With r2SCAN, we obtain for CsCdGaS3 [P2221, #17] a magnetic moment per atom of 0.0 Bohr magnetons per atom. Calculations on LiNiAlGe [I4/mmm] with r2SCAN yield an E_f of -0.3 eV per atom. Calculations on Fe(BF4)F [P4/n, #85] with r²SCAN+U yield a density of 3.33 g/cm³. Calculations on K2OsF6 [P-3m1, #164] with r²SCAN+rVV10 yield a highest magnetic moment on any atom of 1.03 μ_B, a saturation magnetisation μ_0M_s of 0.00 T and a ferromagnetic stabilization energy relative to the lowest competing magnetic order of -1 meV per magnetic atom. With r²SCAN+rVV10, we obtain for Sr3SnSe4 [R3m, #160] a V/N of 30 Å^3/atom. Calculations on magnesium oxalate [P21/c, #14] with PBE yield a calculated smallest valence-to-conduction band separation at the same k-point of 3.63 eV. Calculations on TlLaO2 [R-3m] with r²SCAN+rVV10 yield a density of 8.22 g/cm³, a ΔE vs. competing phases of 116 meV per atom and a cohesive energy per atom of 5.55 eV per atom. With PBE, we obtain for hexagonal Fe3Ge an E_f of -0.1 eV per atom.